Simulation summary

rupture of the Si-O bond of Si(OH)2-O in cyclic Si(OH)2O(SiH2O)3 by H2PO4⁻ in water, Si(OH)2O(SiH2O)3 serving as a cluster model of SiO2, 1 M etchant, 3 more waters treated explicitly, associative channel by LC-ωPBE-D3(BJ)/SMD//B3LYP-D4 (remark: this method missed its lab check) => Gibbs energy of the reactant complex relative to the separated reactants (25 °C) 6.3 kJ/mol, Gibbs energy of the first transition state relative to the separated reactants (Si-O forms, 25 °C) 41.4 kJ/mol, Gibbs energy of the first intermediate relative to the separated reactants (adduct, 25 °C) 33.9 kJ/mol, Gibbs energy of the second transition state relative to the separated reactants (H transfer, 25 °C) 61.9 kJ/mol, Gibbs energy of the second intermediate relative to the separated reactants (adduct, 25 °C) 62.8 kJ/mol, Gibbs energy of the product complex relative to the separated reactants (25 °C) 2.8 kJ/mol
the aqueous cleavage of the Si-Si bond of SiH3-SiH3 (a cluster model of silicon) by HF, 6 further explicit waters, etchant at 1 mol/L, associative path by PBE0-D3(BJ)/SMD//B3LYP-D4 (remark: this method missed its lab check) => Gibbs energy of the reactant complex relative to the separated reactants (25 °C) 29.6 kJ/mol, Gibbs energy of the first transition state relative to the separated reactants (Si-F forms, 25 °C) 81.8 kJ/mol, Gibbs energy of the intermediate relative to the separated reactants (adduct, 25 °C) 69.1 kJ/mol, Gibbs energy of the second transition state relative to the separated reactants (Si-Si breaks and 2 H transfers, 25 °C) 102.7 kJ/mol, Gibbs energy of the product complex relative to the separated reactants (25 °C) -30.8 kJ/mol
aqueous F⁻ attack breaking the Si-O bond of Si(CH2OH)(OH)2-OSiH3 (cluster model of a low-k dielectric film or a silane monolayer), 1 M etchant, 3 more waters treated explicitly, associative channel by LC-ωPBE-D3(BJ)/SMD//B3LYP-D4 (remark: this method missed its lab check) => Gibbs energy of the reactant complex relative to the separated reactants (25 °C) 21.6 kJ/mol, Gibbs energy of the first transition state relative to the separated reactants (Si-F forms, 25 °C) 43.2 kJ/mol, Gibbs energy of the intermediate relative to the separated reactants (adduct, 25 °C) 29.2 kJ/mol, Gibbs energy of the second transition state relative to the separated reactants (Si-O breaks, 25 °C) 65.1 kJ/mol, Gibbs energy of the product complex relative to the separated reactants (25 °C) 41.6 kJ/mol
reaction of neutral HF with SiF3-CF3 in water that breaks the Si-C bond (cluster model of an as-made or post-plasma low-k film), 1 M etchant, 3 more waters treated explicitly, associative channel by PBE0-D3(BJ)/SMD//B3LYP-D4 (remark: this method missed its lab check) => Gibbs energy of the reactant complex relative to the separated reactants (25 °C) 33.8 kJ/mol, Gibbs energy of the intermediate relative to the separated reactants (adduct, 25 °C) -44.6 kJ/mol, Gibbs energy of the second transition state relative to the separated reactants (Si-O forms, Si-C breaks and H transfer, 25 °C) 76.7 kJ/mol, Gibbs energy of the product complex relative to the separated reactants (25 °C) -142.0 kJ/mol